First-principles data

* a single Ta adatom at a B step (with a triangular microfacet) of Pt(111): transition-state theory on PBEsol (remark: the same calculation in r2SCAN+rVV10 missed its lab check on barriers; the adatom is metastable, as it's lower once it enters or rearranges the surface; the prefactor is assumed, and may be tenfold off) per-path rate constant for interlayer exchange down the step at 25 °C 1.2e+11 s⁻¹
* a single In adatom at a close-packed step of Ni(100): transition-state theory on r2SCAN+rVV10 with RPBE's prefactor (remark: this method missed its lab check on barriers; the prefactor is assumed, and may be tenfold off) per-path rate constant for interlayer exchange down the step at 25 °C 5.7e-05 s⁻¹, per-path rate constant for interlayer exchange down the step at 100 °C 0.12 s⁻¹, per-path rate constant for interlayer exchange down the step at 250 °C 730 s⁻¹, per-path rate constant for interlayer exchange down the step at 400 °C 91000 s⁻¹
* isolated Bi adatom at the B-type step (triangular microfacet) on Au(111): transition-state theory on PBEsol with r2SCAN+rVV10's prefactor (remark: the same calculation in r2SCAN+rVV10 missed its lab check on barriers; the prefactor is assumed, and may be tenfold off) per-path rate constant for interlayer exchange down the step at 25 °C 7.5e+08 s⁻¹, per-path rate constant for interlayer exchange down the step at 100 °C 3.5e+09 s⁻¹, per-path rate constant for interlayer exchange down the step at 250 °C 2.1e+10 s⁻¹, per-path rate constant for interlayer exchange down the step at 400 °C 5.6e+10 s⁻¹
* a single Ag adatom at a B step (with a triangular microfacet) of Pd(111): transition-state theory on PBEsol (remark: the same calculation in r2SCAN+rVV10 missed its lab check on barriers; the program warned about an electronic state; the prefactor is assumed, and may be tenfold off) per-path rate constant for interlayer exchange down the step at 25 °C 8900 s⁻¹, per-path rate constant for interlayer exchange down the step at 100 °C 400000 s⁻¹, per-path rate constant for interlayer exchange down the step at 250 °C 3e+07 s⁻¹, per-path rate constant for interlayer exchange down the step at 400 °C 3.3e+08 s⁻¹
* single Zr adatom at a close-packed step of Ag(100): transition-state theory on RPBE with r2SCAN+rVV10's prefactor (remark: the same calculation in r2SCAN+rVV10 missed its lab check on barriers; the adatom is metastable, as it's lower once it enters or rearranges the surface; functionals disagree on its spin; the prefactor is assumed, and may be tenfold off; only a scale, as the barrier is under 3 kT) per-path rate constant for interlayer exchange down the step at 250 °C 3.3e+11 s⁻¹, per-path rate constant for interlayer exchange down the step at 400 °C 5.4e+11 s⁻¹
* a single Zr adatom at a close-packed step of Nb(110): transition-state theory on RPBE with PBEsol's prefactor (remark: the same calculation in r2SCAN+rVV10 missed its lab check on barriers; the slab's magnetism may be an artefact; the prefactor is assumed, and may be tenfold off) per-path rate constant for interlayer exchange down the step at 25 °C 2200 s⁻¹, per-path rate constant for interlayer exchange down the step at 100 °C 140000 s⁻¹, per-path rate constant for interlayer exchange down the step at 250 °C 1.6e+07 s⁻¹, per-path rate constant for interlayer exchange down the step at 400 °C 2.2e+08 s⁻¹
* isolated Mo adatom at the B-type step (triangular microfacet) on Ir(111): transition-state theory on r2SCAN+rVV10 (remark: this method missed its lab check on barriers; the adatom is metastable, as it's lower once it enters or rearranges the surface; the prefactor is assumed, and may be tenfold off) per-path rate constant for interlayer exchange down the step at 25 °C 2.5e+07 s⁻¹, per-path rate constant for interlayer exchange down the step at 100 °C 2.8e+08 s⁻¹, per-path rate constant for interlayer exchange down the step at 250 °C 4.2e+09 s⁻¹
* single Ni adatom at an A step (with a square microfacet) of Ti(0001): transition-state theory on PBEsol (remark: the same calculation in r2SCAN+rVV10 missed its lab check on barriers; the program warned about an electronic state; the prefactor is assumed, and may be tenfold off) per-path rate constant for interlayer exchange down the step at 25 °C 640000 s⁻¹, per-path rate constant for interlayer exchange down the step at 100 °C 1.4e+07 s⁻¹, per-path rate constant for interlayer exchange down the step at 250 °C 4.6e+08 s⁻¹, per-path rate constant for interlayer exchange down the step at 400 °C 3.2e+09 s⁻¹